Simulation summary

According to r²SCAN, tetragonal Ca1 Ga6 Zn2 in P4/mmm has a volume of 18.4 Å³ per atom.

At the r²SCAN+rVV10 shifted to the HSE06 gap level, Tl3Er2YS6 in C2/m (remark: 4f levels left out) shows a calculated onset above band gap of 1.32 eV, an onset of direct absorption at 10 per μm of 3.69 eV, a direct absorption at 589 nm of 0.00 per μm and an efficiency of an ideal solar cell 0.5 μm thick by direct absorption of 1.3 %.

At the r²SCAN level, orthorhombic Ge1 Si3 Sr4 in Pmm2 shows a shear modulus of 33.1 GPa, a Young's modulus of 80.0 GPa, a Poisson ratio of 0.21, a density of 3.77 g/cm³, a hydrostatic bulk modulus of 45.6 GPa and a universal anisotropy index of 0.23.

According to r²SCAN, orthorhombic Gd1 Ge1 Sn1 in Cmcm has a states at the Fermi level of 0.42 per eV per atom.

At the r²SCAN level, LaAg2GaGe in P4/nmm shows an absorption of a small sphere in water (400 to 700 nm) of 19 μm²/μm³ and an absorption of a small sphere in water (700 to 1350 nm) of 7.3 μm²/μm³.

According to r²SCAN+rVV10, K2AgSbBr6 in P21/c has a mean Bader charge (K) of 0.86 e, a mean Bader charge (Ag) of 0.55 e, a mean Bader charge (Sb) of 1.40 e and a mean Bader charge (Br) of -0.61 e.

According to r²SCAN+rVV10, triclinic Br4 Pu1 Sc1 in P-1 has a volume of 29.9 Å³ per atom.

According to r²SCAN+SOC, Sr3Lu2O6 in I4/mmm has a valence spin splitting of 0.00 meV, a valence spin splitting coefficient α of 0.00 eV Å, a conduction spin splitting of 0.00 meV and a conduction spin splitting coefficient α of 0.00 eV Å.